## outward migration of F at the C54-phase TiSi2(131) surface with mixed Si/Ti termination, axes a < b < c, the most weakly bound atom of an adsorbed layer of 9.5 F atoms/nm² (7 per cell), with the others left on the surface, from its most stable site 2.15 to 4.3 Å deep to that up to 2.15 Å deep
BEEF-vdW on rescaled rev-vdW-DF2 geometries results
remark: not checked against measurements; metastable, as a structure with a displaced host atom lies lower; the saddle leads to a state with a displaced host atom; not the effective barrier, as the route passes a lower minimum that would trap the atom
ETS − EIS without zero-point energy: 0.81 eV